Simulation summary

formula	symmetry	system	method	r_min(Pd–P), charge state q = +2 [angstrom]	off-center displacement of Pd (charge state +2) [angstrom]	r_min(Pd–P), charge state q = +1 [angstrom]	off-center displacement of Pd (charge state +1) [angstrom]	r_min(Pd–P), charge state q = -1 [angstrom]	off-center displacement of Pd (charge state -1) [angstrom]
Al3GaP4	P-43m, no. 215	Pd_Al defect, ordered alloy	DD-RSH-CAM	2.34	0.07	2.33	0.18	2.37	0.13